DFT results

Within DFT-PBE, TaVN2 (P-6, #174) (-0.75% uniaxial strain parallel to [1-100]) is found to have an average Poisson strain of 0.198 %.